DFT results

Q: What does HSE give for N interstitial near the amorphous Al₂O₃/amorphous InGaZnO₄ interface (1.1 Å into the amorphous InGaZnO4 from interface 1, bonded to 1 Ga + 2 O at charge +3, bonded to 1 Al + 1 Ga + 1 O + 1 Zn at charge -1) (remark: one site in one model)?
A: The net spin moment (charge state -1) is 0.00 μB, the length of the N atom's shortest bond, to O (charge state -1) is 1.459 Å and the intrinsic atomic orbital (IAO) charge of the N atom (charge state -1) is -0.65 e.

Q: What does r2SCAN molecular dynamics give for a recoiling N atom in Si2N2O (sinoite structure, axes c < b < a, bonded to 3 Si, 200-atom cell at 0 K, kicked along [0.71 -0.33 1], 32° from pointing at a bonded neighbour, on a line that passes 0.9 Å from the Si atom 1.4 Å ahead, one trajectory after a recoil of 29.7 eV)?
A: The distance of the struck atom from its site (at 2.78 fs) is 0.54 Å, the distance of the struck atom from its site (at 3.93 fs) is 0.73 Å, the distance of the struck atom from its site (at 5.16 fs) is 0.90 Å, the distance of the struck atom from its site (at 8.13 fs) is 1.24 Å, the distance of the struck atom from its site (at 12.14 fs) is 1.67 Å and the distance of the struck atom from its site (at 17.37 fs) is 2.22 Å.

Q: What does DFT-LDA give for monoclinic (P21/c) HfO2 with Ca on 3.12% of the cation sites and W on 3.12% of the cation sites (stress-free, one quasi-random Hf30CaWO64 cell) (remark: not checked against measurements)?
A: The mean optical permittivity is 5.06.

Task: estimate the GGA-PBEsol result for the band of the Si-H stretch of SiH bonded to three Si (one mode per cell) at the reacting site after the step SiHCl3(g) → SiCl3* + H* (at the two atoms of one dimer (bare Si and bare Si)) on clean Si(001)-2×1 (2.4 nm² cell) (remark: not checked against measurements; the product may have lower forms).
Answer: infrared intensity (per cell, field normal to the surface) 6.3 km/mol